FrCu2F6 (I41/amd)
functional: r²SCAN
N(EF): 0.11 per eV per atom

monoclinic CsK3Ag2As2 (Pm, #6)
functional: HSE06
calculated direct band gap: 1.68 eV
calculated band gap including spin-orbit coupling: 1.63 eV

tetragonal KLiMnS2 (I-4m2, #119)
functional: r2SCAN shifted to the HSE06 gap
direct absorption edge (α = 1 μm⁻¹): 3.92 eV
calculated absorption onset relative to the band gap: 0.43 eV
direct absorption edge (α = 10 μm⁻¹): 4.25 eV
α_direct at λ = 589 nm: 0.00 per μm
maximum theoretical PV efficiency for a 0.5-micrometer-thick absorber (direct absorption only): 0.1 %

rhombohedral AmO2F2 (R-3m, #166)
functional: r2SCAN+rVV10
energy offset ΔE to the next same-spin valence band: 0.03 eV

monoclinic SrNiSb (C2/m, #12)
functional: r2SCAN+rVV10
average Bader volume of Sr: 20.6 Å³
average Bader volume of Ni: 17.9 Å³
average Bader volume of Sb: 36.7 Å³

orthorhombic LiGd4CuO8 (Cmmm, #65), 155Gd Mössbauer spectroscopy
functional: r²SCAN
average Mössbauer isomer shift (IS) referenced to a source in a matrix of SmPd3: 0.52 mm/s

rhombohedral LaAu3Ga7 (R-3c, #167)
functional: r²SCAN
spectral extent of optical hyperbolicity: 0.00 eV
average interband ε₂ between 800 and 2500 nm: 51

orthorhombic V2O(PO4)2 (Pnma, #62)
functional: r2SCAN+U shifted to the HSE06 gap
long-wavelength refractive index: 2.00
high-frequency dielectric constant ε∞: 3.99
real part of the complex refractive index at 589 nm: 2.14
optical birefringence (λ → ∞): 0.188
optical anisotropy Δn (589 nm): 0.243
direct absorption edge (α = 1 μm⁻¹): 2.59 eV

monoclinic Mg2Zn2Al3 (C2/m, #12)
functional: r²SCAN
main component Vzz of the EFG tensor at Mg: -0.81 ×10²¹ V/m²
EFG asymmetry (Mg): 0.30
size of the Mg NMR quadrupolar coupling CQ: 3.89 MHz
position of the highest-frequency peak in the magnesium NQR spectrum: 1.15 MHz
main component Vzz of the EFG tensor at Zn: -1.06 ×10²¹ V/m²
EFG asymmetry (Zn): 0.23

monoclinic Ce2MnO2Te2 (C2/m, #12)
functional: r²SCAN
Ce spin moment magnitude (with SOC): 0.93 μ_B
Mn spin moment magnitude (with SOC): 3.94 μ_B

monoclinic C12H11ClN2O (P2_1, #4)
functional: r2SCAN+rVV10
main component Vzz of the EFG tensor at O: -12.9 ×10²¹ V/m²
EFG asymmetry (O): 0.79
size of the O NMR quadrupolar coupling CQ: 7.99 MHz
position of the highest-frequency peak in the oxygen NQR spectrum: 2.19 MHz
main component Vzz of the EFG tensor at Cl: 34.7 ×10²¹ V/m²
EFG asymmetry (Cl): 0.17

orthorhombic Ti3Rh2Cu (Cmmm, #65)
functional: r²SCAN
interband ε2 at 3 eV: 16
interband ε2 at 5 eV: 13

orthorhombic LaNi2Zn10 (Fmmm, #69)
functional: r²SCAN
Zn 3d orbital occupancy per atom: 10
barycentre of the filled part of the Zn 3d band referenced to the Fermi energy: -7.52 eV

Mn3Pd12Bi (P4/mmm)
functional: r²SCAN
remark: metallic, and in good metals electrons carry most of the heat
B/G ratio: 2.98
compressional wave velocity: 4.53 km/s
shear wave velocity: 2.18 km/s
mean sound velocity vm: 2.45 km/s
characteristic Debye temperature Θ: 293 K
minimum lattice thermal conductivity κ_min: 0.80 W m⁻¹ K⁻¹

triclinic C21H16O (P-1, #2)
functional: r2SCAN+rVV10
average Bader volume of C: 10.7 Å³
average Bader volume of H: 6.8 Å³
average Bader volume of O: 14.3 Å³

triclinic C7H8ClCuN3O2 (P-1, #2)
functional: r2SCAN+rVV10
B/G ratio: 2.41
compressional wave velocity: 3.92 km/s
shear wave velocity: 2.03 km/s
mean sound velocity vm: 2.27 km/s
characteristic Debye temperature Θ: 318 K
minimum lattice thermal conductivity κ_min: 0.98 W m⁻¹ K⁻¹

tetragonal Na2SrAsH (P4/mmm, #123)
functional: r2SCAN shifted to the HSE06 gap
n(E ⊥ c) at 589 nm: 3.40
RI at 589 nm (along c): 2.93

monoclinic CsAgAu2Se2 (C2/m, #12)
functional: HSE06
calculated E_gap: 2.16 eV

monoclinic V2Cr4Ge3C3 (C2/c, #15)
functional: r²SCAN
cell volume per atom: 11.5 Å³/atom

monoclinic Ba2In2Al (C2/m, #12)
functional: r²SCAN
shear modulus of elasticity: 15.2 GPa
Young's modulus: 38.9 GPa
Poisson's ratio: 0.28
density: 5.03 g/cm3
incompressibility K: 28.8 GPa
universal anisotropy: 1.8

tetragonal ZnMnSnO4 (P4_122, #91)
functional: r2SCAN+U
m*_DOS (electrons): 0.28 m₀
Nc at 300 K: 3.7e+18 per cm³
gap to the next-higher conduction band in the same spin channel: 2.48 eV
effective mass of a hole (m*h): 6.6 m₀
effective hole mass for density of states calculations: 11 m₀
Nv at 300 K: 8.7e+20 per cm³

Cu2ScTe3 (C2/m)
functional: r2SCAN+rVV10
average interband ε₂ between 800 and 2500 nm: 10

monoclinic Ba2ZnInN (P2_1/m, #11)
functional: r2SCAN+rVV10
shear modulus of elasticity: 11.6 GPa
Young's modulus: 31.3 GPa
Poisson's ratio: 0.35
density: 5.37 g/cm3
incompressibility K: 34.4 GPa
universal anisotropy: 2.3

monoclinic VH2P3O10 (P2_1/c, #14)
functional: HSE06
largest sphere-integrated V moment magnitude: 1.54 μ_B

cubic CaPb3 (Pm-3m, #221)
functional: r²SCAN
shear modulus of elasticity: 19.2 GPa
Young's modulus: 50.0 GPa
Poisson's ratio: 0.30
density: 9.26 g/cm3
incompressibility K: 42.5 GPa
universal anisotropy: 0.10

orthorhombic La5PdSn2 (Pbam, #55)
functional: r²SCAN
interband ε2 at 0.5 eV: 55
interband ε2 at 0.75 eV: 45
interband ε2 at 1 eV: 28
interband ε2 at 1.25 eV: 24
interband ε2 at 1.5 eV: 23
interband ε2 at 2 eV: 16

V2FeRu3 (P4/mmm)
functional: r²SCAN
bulk modulus B: 247 GPa

Zr3IrS (Cmcm)
functional: r²SCAN
unscreened free-electron (Drude) plasma energy: 3.25 eV
smallest eigenvalue of the unscreened plasma frequency tensor: 2.38 eV
lowest plasmon energy: 17.75 eV
plasmonic quality factor −ε1/ε2 at 633 nm: 0.09
solar absorptance αs (opaque): 44 %
visible light transmittance of a 10 nm film: 25 %

orthorhombic Gd5Y3O12 (I2_12_12_1, #24)
functional: r²SCAN
average Bader volume of Gd: 15.3 Å³
average Bader volume of Y: 13.0 Å³
average Bader volume of O: 16.1 Å³

tetragonal CaPdPtGe2 (P4/nmm, #129)
functional: r²SCAN
cell volume per atom: 18.8 Å³/atom

HfNbSi (I4/mmm)
functional: r²SCAN
Hf 5d orbital occupancy per atom: 3.1
barycentre of the filled part of the Hf 5d band referenced to the Fermi energy: -2.06 eV
Nb 4d orbital occupancy per atom: 4.3
barycentre of the filled part of the Nb 4d band referenced to the Fermi energy: -2.22 eV
Si 3p orbital occupancy per atom: 3.0
barycentre of the filled part of the Si 3p band referenced to the Fermi energy: -3.09 eV

orthorhombic SrGa2Te4 (Cccm, #66)
functional: r2SCAN+rVV10
m*_DOS (electrons): 0.24 m₀
Nc at 300 K: 2.9e+18 per cm³
energy separation to the next conduction band: 1.39 eV
effective mass of a hole (m*h): 0.59 m₀
effective hole mass for density of states calculations: 1.3 m₀
Nv at 300 K: 3.7e+19 per cm³